Computed values

Formula, Symmetry, System, Functional, Result
orthorhombic WAg (100), "Cmme, No. 67", 9.4 Å slab, r2SCAN+SOC, calculated band gap 0.00 eV
Pt2Al3, P-3m1, "In substituting for Pt, 3.57% In", optB88-vdW, density of states within about 0.4 eV of the Fermi level 0.170 states/eV per atom
delta-molybdenum mononitride, "P6_3mc, No. 186", "rhenium dopant on a molybdenum site (Re_Mo) (site 1 of 2), 1 of 16 replaced", DFT (r2SCAN), substitution energy 1.41 eV
monoclinic PtSe4, "P2_1/c, No. 14", "2D sheet, 1 ML", TM, density of states within about 0.2 eV of the Fermi level 0.381 states/eV per atom